First-principles data

| Crystal | Case | Theory | Remark | Out-of-plane electric field in the film (negative if it opposes the polarization) [MV/cm] |
|---|---|---|---|---|
| ferroelectric orthorhombic (Pca2_1) Hf₀.₅Zr₀.₅O₂(001) sandwiched between short-circuited Si-terminated CoSi₂(001) electrodes | 8 cation planes thick, ordered alloy, fluorite-type CoSi2 strained to fit the film, abrupt single-domain model, polarization counted from cubic fluorite, with 1 O removed for each outermost cation at its top interface, polarized away from the top interface | PBEsol on r²SCAN+rVV10 geometries | not checked against measurements; the electrode is strained by up to 5.1% | 0.7 |
| a shorted capacitor of wurtzite Al0.67Sc0.33N (0001) between Mo(110) electrodes | 8 cation planes thick, ordered alloy with zigzag chains of the rarer cation, bcc Mo strained to fit the film, abrupt single-domain model, with Ru in place of the metal of the electrode's first plane at its top interface, polarized toward the top interface | PBEsol on r²SCAN+rVV10 geometries | not checked against measurements; an electrode reconstructed | 1.5 |
| a shorted capacitor of polar (Pca21) Hf0.5Zr0.5O2 (001) between Ti-ended TiN(111) electrodes | 8 cation planes thick, ordered alloy, rock-salt TiN strained to fit the film, abrupt single-domain model, polarization counted from cubic fluorite, with Mo in place of the metal of the electrode's first plane at its top interface, polarized away from the top interface | r²SCAN+rVV10 | not checked against measurements; the film became distorted at an interface | -5.6 |
| (001)-oriented polar orthorhombic HfO₂ (space group Pca2_1) between short-circuited titanium-terminated TiN(111) electrodes | 8 cation planes thick, rock-salt TiN strained to fit the film, abrupt single-domain model, polarization counted from cubic fluorite, with 1 O added for each outermost cation at its top interface, polarized away from the top interface | PBEsol on r²SCAN+rVV10 geometries | not checked against measurements | -1.3 |
| a shorted capacitor of wurtzite Al0.67Sc0.33N (0001) between W(110) electrodes | 8 cation planes thick, ordered alloy with zigzag chains of the rarer cation, bcc W strained to fit the film, abrupt single-domain model, with 1/3 N removed for each outermost cation at its top interface, polarized away from the top interface | PBEsol on r²SCAN+rVV10 geometries | not checked against measurements | 2.7 |
| a shorted capacitor of wurtzite Zn0.67Mg0.33O (0001) between W(110) electrodes | 8 cation planes thick, ordered alloy with zigzag chains of the rarer cation, bcc W strained to fit the film, single domain | PBEsol on r²SCAN+rVV10 geometries | not checked against measurements; the electrode is strained by up to 5.7%; an interface reacted; carriers spilled into the film in r2SCAN+rVV10, so barriers and fields reflect a pinned band edge, not the interface | 3.3 |
| a shorted capacitor of polar (Pca21) Hf0.5Zr0.5O2 (001) between N-ended VN(111) electrodes | 8 cation planes thick, ordered alloy, rock-salt VN strained to fit the film, abrupt single-domain model, polarization counted from cubic fluorite | r²SCAN+rVV10 | not checked against measurements; an electrode reconstructed; sensitive to spin | 8.7 |
| short-circuited Ir(111)/Hf₀.₅Zr₀.₅O₂(111)/Ir(111) capacitor with the film in the ferroelectric Pca2_1 phase | 6 cation planes thick, ordered alloy, fcc Ir strained to fit the film, abrupt single-domain model, polarization counted from cubic fluorite, with 1/2 F added for each outermost cation at its top interface, polarized toward the top interface | PBEsol on r²SCAN+rVV10 geometries | not checked against measurements | 1.7 |
| shorted FeCAP made of (001)-oriented Pca21 Hf₀.₅Zr₀.₅O₂ and Pd(110) electrodes | 8 cation planes thick, ordered alloy, fcc Pd strained to fit the film, abrupt single-domain model, polarization counted from cubic fluorite | PBEsol on r²SCAN+rVV10 geometries | not checked against measurements; an electrode reconstructed | 2.8 |
| (001)-oriented polar orthorhombic HfO₂ (space group Pca2_1) between short-circuited nitrogen-terminated TaN(111) electrodes | 8 cation planes thick, rock-salt TaN strained to fit the film, abrupt single-domain model, polarization counted from cubic fluorite | PBEsol on r²SCAN+rVV10 geometries | not checked against measurements; an electrode reconstructed | 11.1 |
| BaTiO₃(001) thin-film capacitor (polar tetragonal P4mm phase) with VN(001) electrodes at zero bias (short circuit) | 16 cation planes thick, ending in TiO2 below and BaO above, rock-salt VN strained to fit the film, abrupt single-domain model, polarized away from the top interface | RPBE on r²SCAN+rVV10 geometries | not checked against measurements; carriers spilled into the film in r2SCAN+rVV10, so barriers and fields reflect a pinned band edge, not the interface | 1.1 |
| shorted FeCAP made of (001)-oriented Pca21 HfO₂ and Mo(110) electrodes | 8 cation planes thick, bcc Mo strained to fit the film, abrupt single-domain model, polarization counted from cubic fluorite, with 1/2 O added and 1/2 H added for each outermost cation at its top interface, polarized toward the top interface | PBEsol on r²SCAN+rVV10 geometries | not checked against measurements | -0.5 |
| shorted FeCAP made of (001)-oriented Pca21 Hf₀.₅Zr₀.₅O₂ and Mo(110) electrodes | 8 cation planes thick, ordered alloy, at -2% biaxial strain, bcc Mo strained to fit the film, abrupt single-domain model, polarization counted from cubic fluorite | PBEsol on r²SCAN+rVV10 geometries | not checked against measurements | 1.4 |
| a shorted capacitor of tetragonal (P4mm) PbTiO3 (001) between Au(001) electrodes | 17 cation planes thick, ending in TiO2, fcc Au strained to fit the film, abrupt single-domain model | TASK on r²SCAN+rVV10 geometries | not checked against measurements; the electrode is strained by up to 5.7%; sensitive to the k-mesh; a band edge is near the Fermi level in r2SCAN+rVV10, so carriers may spill into the film | -3.3 |
| short-circuited asymmetric capacitor of tetragonal BaTiO₃ (001) (P4mm) on SrRuO₃(001) with SrO termination, topped by Ir(001) | 17 cation planes thick, ending in TiO2, cubic perovskite SrRuO3 and fcc Ir strained to fit the film, abrupt single-domain model, polarized away from the top interface, reached by spontaneous reversal from the opposite polarity | LDA on r²SCAN+rVV10 geometries | not checked against measurements; sensitive to spin; a band edge is near the Fermi level in r2SCAN+rVV10, so carriers may spill into the film | -0.9 |
| short-circuited TiC(111)/Zn₀.₆₇Mg₀.₃₃O(0001)/TiC(111) capacitor with a wurtzite film and C-terminated electrodes | 8 cation planes thick, ordered alloy with zigzag chains of the rarer cation, rock-salt TiC strained to fit the film, single domain | r²SCAN+rVV10 | not checked against measurements; the electrode is strained by up to 6.1%; an electrode reconstructed; an interface reacted | -6.5 |
| shorted capacitor of polar (Pca21) Hf0.5Zr0.5O2 (001) on Ti-ended TiN(111) and under Pd(111) | 8 cation planes thick, ordered alloy, rock-salt TiN and fcc Pd strained to fit the film, abrupt single-domain model, polarization counted from cubic fluorite, polarized away from the top interface | TASK on r²SCAN+rVV10 geometries | not checked against measurements; the top electrode is strained by up to 5.4%; the film became distorted at an interface | -10.8 |
| short-circuited TiN(111)/Al₀.₆₇Sc₀.₃₃N(0001)/TiN(111) capacitor with a wurtzite film and Ti-terminated electrodes | 8 cation planes thick, ordered alloy with zigzag chains of the rarer cation, rock-salt TiN strained to fit the film, single domain, with Y in place of all the outermost cations at its top interface, polarized toward the top interface | PBEsol on r²SCAN+rVV10 geometries | not checked against measurements; the electrode is strained by up to 5.6%; an interface reacted | 1.4 |